DFT results

reaction SiCH3* + H* → CH4* + Si* on Si-terminated tetragonal MoSi2(112) precovered with 14.5 O per nm², A = 1.24 nm² / RPBE//rev-vdW-DF2 (remark: the layer has a lower arrangement that the search missed; the surface itself rearranges; the layer rearranges into a higher form than its reference, and a lower one may exist; may include a further rebuilding of the surface) / energy of the transition state less that on the clean surface, both relative to the gas: 1.54 eV
gaseous TaH2Cl, name: chlorodihydridotantalum / ωB97M-V//ωB97X-D3(BJ) (remark: not checked against measurements) / vertical ionization energy: 8.07 eV / adiabatic ionization energy: 7.76 eV / vertical electron affinity: 0.86 eV
Ir_6 supported on β-Si3N4 (10-10) with 4.5 NH2 per nm² and 4.5 NH per nm², best structure from the search, no reaction with the substrate / r²SCAN+rVV10 (remark: this method missed its lab check; an atom lies within the surface; may include a change of the surface itself; rests on an intact structure that is metastable against reacting with the surface) / binding energy per atom against isolated adatoms (positive if bound): 2.29 eV / energy to detach one atom as an isolated adatom: 2.89 eV
otherwise H-passivated 4H-SiC(000-1), reaction BH2* → BH* + H* (decomposition of an adsorbed fragment; the group's H moves to a surface C atom that is two bonds from its site) at two neighbouring top atoms (C-BH2 and bare C), surface supercell of 0.98 nm² / r²SCAN+rVV10 / Bader charge of the reacting C atom at the transition state: -2.36 e / Bader charge of the reacting B atom at the transition state: 1.51 e / Bader charge of the reacting H atom at the transition state: -0.05 e
unpassivated silicon (100) in the p(2×2) tilted-dimer structure, C atom (bonded to 3 H and N; one of 2 alike) of intact adsorbed SiH3(NMe2), adsorbed at an areal density of 0.85/nm² / r²SCAN ΔSCF on r²SCAN+rVV10 geometries (remark: its lab check passed, but had no case like this; at best metastable, as a reacted form is lower) / core-level C 1s binding energy (from the vacuum level of the adsorbate-free surface, calibrated to one measured line): 290.99 eV
Si–Ge bond cleavage in SiH2(OH)-Ge(GeH3)3 (a cluster model of SiGe) by HF in aqueous solution, 3 additional explicit H₂O, etchant at 1 mol L⁻¹, associative reaction path / PBE0-D3(BJ)/SMD//B3LYP-D4 (remark: this method missed its lab check; ωB97M-V's barriers for Ge and SiGe are far above those from measured etch rates) / Gibbs energy barrier at 25 °C (largest rise from the reactants or any minimum reached first): 55.5 kJ/mol / log10 of the Eyring rate per bond in s⁻¹ (25 °C, 1 mol/L of etchant): 3.1
splitting of the silicon model compound SiH(SiH3)(OH)-SiH3 at the Si-Si bond by H3PO4 in water, 3 additional explicit water molecules, 1 M etchant, direct pathway without an adduct, not the lowest path found / DLPNO-CCSD(T)/CBS//B3LYP-D4 plus ωB97M-V/SMD solvation (remark: this method missed its lab check) / Gibbs energy barrier at 25 °C (largest rise from the reactants or any minimum reached first): 128.3 kJ/mol
methyl-terminated amorphous SiO2 with residual OH (2.8 Si-CH3 and 1.4 OH per nm²), a model of SiOCH, reaction [C8H17O3P]H* + Ru(EtCp)2 → [C8H17O3P]Ru(EtCp)* + EtCpH (Ru(EtCp)2 = bis(ethylcyclopentadienyl)ruthenium) at a full inhibitor layer of octylphosphonic acid (bound by OctPO3H2 + OH* → PC8H18O3* + H2O; 0.7 per nm²), supercell area of 1.45 nm² / optB88-vdW//r²SCAN+rVV10 (remark: not checked against measurements; an unconfirmed saddle; one patch of a glass that a learned potential made; the slab may have a lower form) / transition-state energy (relative to the separated reactants): 0.86 eV / activation barrier (from the adsorbed state): 2.05 eV
tetragonal (P42/nmc) ZrO2 with Gd on 6.25% of the cation sites and F on 3.12% of the anion sites, stress-free, one quasi-random Zr30Gd2O62F2 cell / HSE06 on r²SCAN+rVV10 geometries (remark: not checked against measurements; 4f levels left out) / computed band gap (counting any defect levels): 5.72 eV
amorphous InGaZnO4 of low density (4.75 g/cm³), O atom (bonded to 1 In and 3 Zn; 3.18 Å from the defect) at interstitial H (charge -1; as a hydroxyl; nearest metals In at 2.5 Å, Zn at 2.6 Å, In at 2.8 Å, Zn at 2.8 Å and Zn at 2.8 Å) / r2SCAN meta-GGA (remark: not checked against measurements; a learned potential made the glass; metals trap two of the electrons, and in HSE06 such forms are almost never as stable as charge +1; includes a lasting rearrangement of the glass; without the cell's charged background, about 0.2 eV higher per unit of positive charge; with the core hole its sign may differ) / initial-state O 1s binding-energy shift (relative to its element's mean in the defect-free film): 0.62 eV / initial-state O 1s binding-energy shift (relative to the same atom without the defect): -0.15 eV
gas-phase EI fragmentation pathway B(NH2)2 + e⁻ → [B(NH2)]⁺ + NH2 + 2e⁻ / ωB97M-V//ωB97X-D3(BJ) (remark: not checked against measurements) / thermochemical threshold energy at 0 K: 12.85 eV
isolated neutral Ti–Ru atom pair, lowest-energy electronic state found / scalar-relativistic r²SCAN / energy of the next electron configuration found above the lowest (0.3 Å apart): 0.13 eV / energy of the next electron configuration found above the lowest (0.35 Å apart): 0.12 eV / energy of the next electron configuration found above the lowest (0.4 Å apart): 0.66 eV / energy of the next electron configuration found above the lowest (0.45 Å apart): 0.91 eV / energy of the next electron configuration found above the lowest (0.5 Å apart): 0.63 eV / energy of the next electron configuration found above the lowest (0.6 Å apart): 0.36 eV
amorphous oxide with a metal composition of In:Ga:Zn = 5:1:6, H atom (neighbours Zn at 1.63 Å (which has 3 O), Zn at 1.76 Å (4 O); nearest O at 2.37 and 2.42 Å) at interstitial H (charge 0; as H on metal; nearest metals Zn at 1.6 Å, Zn at 1.8 Å, Zn at 2.4 Å, Zn at 3.2 Å and Zn at 3.3 Å) / r2SCAN meta-GGA (remark: a learned potential made the glass; the structure isn't a minimum in HSE06; this form is never the stable one in HSE06) / net s spin on the atom (in its PAW sphere): 0.079 electrons
tetragonal Au3Cd5 in I4/mcm, DFT-r2SCAN optimised crystal structure / LAK + Boltzmann transport with a constant mean free path (remark: not checked against measurements) / transverse orbital magnetoresistance Δρ/ρ (averaged over three axes, with field times mean free path at 100 T nm): 4.3 % / transverse orbital magnetoresistance Δρ/ρ (averaged over three axes, with field times mean free path at 1000 T nm): 69 % / longitudinal orbital magnetoresistance Δρ/ρ (averaged over three axes, with field times mean free path at 100 T nm): 2.9 % / longitudinal orbital magnetoresistance Δρ/ρ (averaged over three axes, with field times mean free path at 1000 T nm): 39 %
gas-phase dissociative electron attachment e⁻ + GeF4(NCMe) → GeF3(NCMe)⁻ (as loosely held pieces) + F, NCMe: acetonitrile / B2GP-PLYP-D3(BJ)//ωB97X-D3(BJ) (remark: not checked against measurements) / thermochemical threshold energy at 0 K: 1.22 eV
gaseous AlH2(nBu), name: butyldihydridoaluminium / ωB97X-D3(BJ) / Al-H distance (center to ligand): 1.592 Å / Al-C distance (center to ligand): 1.959 Å / smallest C-Al-H angle: 119 degrees / largest C-Al-H angle: 122 degrees / H-Al-H angle: 118 degrees